hafnium(IV) nitride (Hf₃N₄) [No. 10] by PBE → magnetic moment 0.0 μ_B/atom
Ga₂Ni₅Mg₃H₃ [No. 123] by r2SCAN → magnetic moment 0.0 μ_B/atom